decomposition of adsorbed Hf(NH3)I2 to adsorbed HfI2 and adsorbed NH3 on Hf/N-terminated HfN(100) by optB88-vdW//rev-vdW-DF2 (remark: this method puts whole depositions too far uphill) → reaction energy with each species adsorbed separately -0.15 eV
the reaction CH3C(CH3)CH3* → CH3C(CH2)CH3* + H* on Al/Ru-terminated RuAl(110) by optB88-vdW//rev-vdW-DF2 (remark: not checked against measurements) → reaction energy with each species adsorbed separately -0.78 eV
otherwise H-covered diamond(111), reaction PH2* → PH* + H* (decomposition of an adsorbed fragment; the group's H moves to a surface C atom that is two bonds from its site) at two neighbouring top atoms (C-PH2 and bare C), computational cell spanning 0.88 nm^2 by RPBE//r2SCAN+rVV10 (remark: not checked against measurements) → reaction energy -0.75 eV
CH3CHCH2* → CH3CCH2* + H* on Si/Ti-terminated Ti5Si3(0001) by optB88-vdW//rev-vdW-DF2 (remark: not checked against measurements; the program warned about an electronic state) → reaction energy with each species adsorbed separately -1.12 eV
SiFI* → SiF* + I* on Co/Si-terminated CoSi2(110) by optB88-vdW//rev-vdW-DF2 (remark: not checked against measurements) → reaction energy with each species adsorbed separately -0.47 eV
reaction RhCp(CO)2* → RhCp(CO)* + CO* on Rh(100) by r2SCAN+rVV10//rev-vdW-DF2 (remark: this method puts whole depositions too far uphill; an adsorbate's ring lies on the surface, and has nearly left its metal; a ligand is bound by another atom than usual) → reaction energy with each species adsorbed separately -0.48 eV
Cl atom transfer from adsorbed AlClI to the Al-terminated NiAl(100) surface, leaving AlI* by RPBE//rev-vdW-DF2 (remark: this method puts whole depositions too far uphill) → reaction energy with each species adsorbed separately -0.61 eV
the reaction CH3C(O)2CHC(CH2)O* + O* → CH3C(O)2CC(CH2)O* + OH* on Mo(111) by rev-vdW-DF2 (remark: not checked against measurements) → reaction energy with each species adsorbed separately 0.53 eV
reaction ZrCpCl3* + H* → ZrCl3* + CpH* on Al-terminated D023-ZrAl3(110) by RPBE//rev-vdW-DF2 (remark: this method puts whole depositions too far uphill) → reaction energy with each species adsorbed separately 0.51 eV
amorphous GeSe2, reaction Se-Se + HCl → Se-Cl + H-Se of one molecule with one Se-Se bond, at one 2.34 Å bond picked for a low transition state and for a low product, with the attacked Se bonded to 1 Se and 1 Ge, and the leaving Se to 1 Se and 1 Ge at an angle of 101° to the bond by PBE0-D3(BJ) on r2SCAN+rVV10 geometries (remark: the same calculation in r2SCAN+rVV10 missed its lab check on reaction energies; a learned potential made the glass; the attacked bond doesn't fully break; counted from a lower form of the glass) → overall reaction energy from the free gas molecule and guest-free glass to the product (negative if downhill) 0.17 eV
reaction Al(CH3)2Cl2(a) + Cu(a) → Al(CH3)Cl2(a) + Cu(CH3)(a) on Al/Cu-terminated (001) η2-CuAl (axis setting b < c < a) by r2SCAN+rVV10//rev-vdW-DF2 (remark: this method puts whole depositions too far uphill) → reaction energy with each species adsorbed separately -0.90 eV
the reaction SiH2Br2* → SiH2Br* + Br* on Sc/Si-terminated ScSi(010) (axes c < a < b) by r2SCAN+rVV10//rev-vdW-DF2 (remark: not checked against measurements; an adsorbate has partly split; a bond is so stretched that an adsorbate may be little more than its pieces) → reaction energy with each species adsorbed separately -0.82 eV